crystal & symmetry & system & method & remark & result \\
\hline
MoS$_2$ (3 layers, stacked AbA BcB CaC) & - & stacking notation starts at the bottom, capitals mark anions & optB86b-vdW & not checked against measurements & spacing between the facing atomic planes of layers 1 and 2 (from the bottom) 3.039 Å; spacing between the facing atomic planes of layers 2 and 3 (from the bottom) 3.039 Å \\
cubic titanium nitride & Fm$\bar{3}$m & close-packed ledge of type B (triangular microfacet) on the (111) surface, N-terminated,, unreconstructed, one layer high, from the vicinal (332) surface with terraces 13.8 Å wide, second lowest-energy edge termination in PBEsol at midway chemical potentials, whose least coordinated atom is N with 2 neighbours, with 0.33 more N atoms per period than the crystal and its terraces would have, mean over the N atoms with 3 neighbours within 2.53 Å & DFT (PBEsol) & - & outward displacement from the bulk site (normal to the vicinal surface) -0.20 Å; mean change in its bond lengths from the bulk -9.6 % \\
gaseous SbCl2(NHMe) & - & name: dichloro(methylamido)antimony & ωB97M-V without VV10//ωB97X-D3(BJ) & not checked against measurements & mean static electronic polarizability 13.4 Å³ \\
bare Ru(0001) & - & band of the C-C stretch of CH3 bonded to C (mixed with the rock of CH3 bonded to C; skeletal bend at S bonded to C and three Ru; one mode per cell) at the reacting site after the step EtSH → SEt* + H* (EtSH dissociates at a bond to H), 1.0 nm² cell & DFT (PBEsol) & the product may have lower forms & mean length of the stretching bonds 1.510 Å \\